DFT results

compound, symmetry, case, method, remark, result
Ge4Se3S, P-1, "Pb on Ge's site, an ordered alloy, on the 2i site with 1 S + 2 Se neighbours at a mean 2.53 Å, with the pure elements as reservoirs", rev-vdW-DF2 with HSE06 band edges, not checked against measurements, ΔH_f (E_F = E_VBM + E_g/2) -0.36 eV; stable charge state q at midgap E_F 0.00 e
tetragonal ordered Ga0.5Al0.5Sb, P-4m2, "Ga-site Ba (Ba(Ga)), ordered compound, μ_i set to the pure elements", rev-vdW-DF2 with HSE06 band edges, not converged with the cell's size; not checked against measurements, ΔH_f (E_F = E_VBM + E_g/2) 0.59 eV; stable charge state q at midgap E_F -1 e
rutile SnO2, P42/mnm, "P on O's site, with the pure elements as reservoirs", r2SCAN with HSE06 band edges, an unsure finite-size correction; not checked against measurements, ΔH_f (E_F = E_VBM + E_g/2) 2.15 eV; stable charge state q at midgap E_F 5 e
cubic ordered Mg0.125Zn0.875Se, F-43m, "Zn-site Pt (Pt(Zn)), ordered alloy, 4b site with 4 Se nearest neighbors at an average distance of 2.47 Å, chemical potentials set to those of the pure elements", hybrid DFT (HSE06), a hybrid suits this metal reservoir poorly; not checked against measurements, ΔH_f (E_F = E_VBM + E_g/2) 2.83 eV; stable charge state q at midgap E_F 0.00 e; ΔE_f(q = +1) with the Fermi energy at the VBM 2.17 eV; ΔE_f(q = 0) with the Fermi energy at the VBM 2.83 eV; ΔE_f(q = -1) with the Fermi energy at the VBM 4.47 eV; ΔE_f(q = -2) with the Fermi energy at the VBM 6.93 eV
indium antimonide (InSb), -, "Li interstitial (Li(i)), chemical potentials referenced to the elemental phases", rev-vdW-DF2 with HSE06 band edges, an unsure finite-size correction; a lower state may be missing; not checked against measurements, ΔH_f (E_F = E_VBM + E_g/2) -0.87 eV; stable charge state q at midgap E_F 1 e
Zn2SnO4, P4122, "interstitial Cu, with the pure elements as reservoirs", r2SCAN with HSE06 band edges, a lower state may be missing; not checked against measurements, ΔH_f (E_F = E_VBM + E_g/2) 1.16 eV; stable charge state q at midgap E_F 2 e
tetragonal ordered Mg0.5Zn0.5Se, P-4m2, "Zn-site Gd (Gd(Zn)), ordered compound, μ_i set to the pure elements", hybrid DFT (HSE06), the guest's 4f shell is frozen; not checked against measurements, ΔH_f (E_F = E_VBM + E_g/2) -1.93 eV; stable charge state q at midgap E_F 1 e; ΔE_f(q = +1) with the Fermi energy at the VBM -3.40 eV
cubic ordered Mg0.75Cd0.25Te, P-43m, "As interstitial (As(i)), ordered phase of the alloy, optimal growth conditions for incorporation, As chemical potential 0 eV relative to its elemental reference", r2SCAN+rVV10 with HSE06 band edges, a lower state may be missing; not checked against measurements, ΔH_f (E_F = E_VBM + E_g/2) 2.50 eV